amorphous phase of In-Ga-Zn-O with 5:1:3 cation stoichiometry, O atom (bonded to 3 In; 3.42 Å from the defect) at an O vacancy (charge +2; the missing O was bonded to 2 In and 2 Zn; nearest metals In at 2.4 Å, Zn at 2.5 Å, Zn at 2.5 Å, In at 2.7 Å and Zn at 3.0 Å) / r²SCAN (remark: not checked against measurements; a learned potential made the glass; without the cell's charged background, about 0.2 eV higher per unit of positive charge; with the core hole its sign may differ) / ΔE$_B$(O 1s, initial state) with respect to the pristine-film O average -0.42 eV / initial-state oxygen 1s core-electron binding energy minus that of the same atom without the defect 0.11 eV